When Ti on Si's site next to interstitial H in β-Si3N4 in P63/m (charge 0, spin 1/2, about Cs symmetry, nucleus: N with 2 Si at 1.67 Å and 1 Ti at 1.91 Å, 1.91 Å from the atom with the most spin) is calculated with r2SCAN on HSE06 geometries, the C_Q(¹⁴N) is 1.13 MHz and the ∫(ρ↑ − ρ↓) dV over the atom's Voronoi cell is 0.023 electrons.

When a nitrogen–boron defect pair (N_{i}–B_{Ga}) in α-GaN (charge +2, spin 1/2, about Cs symmetry, nucleus: N with 1 N at 1.39 Å and 2 Ga at 2.00 to 2.01 Å, 1.39 Å from the atom with the most spin, mean of 2 alike) is calculated with r2SCAN on HSE06 geometries, the C_Q(¹⁴N) is 4.59 MHz and the ∫(ρ↑ − ρ↓) dV over the atom's Voronoi cell is 0.118 electrons.

When a hydrogen–vacancy defect pair (H_{i}–Vac_{N}) in 2H-AlN (charge +1, spin 1/2, about C1 symmetry, nucleus: N with 4 Al at 1.85 to 1.90 Å, 1.85 Å from the atom with the most spin, mean of 2 alike) is calculated with r2SCAN on HSE06 geometries (remark: this charge is never the stable one; the sign means little, as η is near 1), the C_Q(¹⁴N) is 0.17 MHz.